At the r2SCAN meta-GGA level, Ba1 N7 Si4 Y1 (space group P63mc) shows an electrons per atom (filled shells, Ba 5p) of 5.9, a band centre from the valence band top (filled shells, Ba 5p) of -11.38 eV, an electrons per atom (filled shells, Y 4d) of 1.3, a band centre from the valence band top (filled shells, Y 4d) of -3.02 eV, an electrons per atom (filled shells, Si 3p) of 1.1 and a band centre from the valence band top (filled shells, Si 3p) of -4.85 eV.
At the r2SCAN meta-GGA level, Cu4 Sn4 Tm3 (space group C2/m) shows an interband ε2 (0.5 eV) of 28, an interband ε2 (0.75 eV) of 22, an interband ε2 (1 eV) of 18, an interband ε2 (1.25 eV) of 18, an interband ε2 (1.5 eV) of 21 and an interband ε2 (2 eV) of 18.
According to HSE06 hybrid DFT, VSiTe3 (space group P-1) has a theoretical least direct gap of 0.61 eV.
At the r2SCAN+rVV10 level, C13H14BrCuN3O6 (space group P-1) shows a theoretical least direct gap of 1.82 eV.